DFT results

Calculations on wurtzite Zn0.67Mg0.33O with La on 4.17% of the cation sites and compensating vacancies on 2.08% of the cation sites (stress-free, one quasi-random Zn29Mg16La2O48 cell) with r²SCAN (remark: not checked against measurements) yield a clamped static relative permittivity perpendicular to the c axis of 7.90 and a static dielectric tensor component ε33 at fixed strain of 9.92.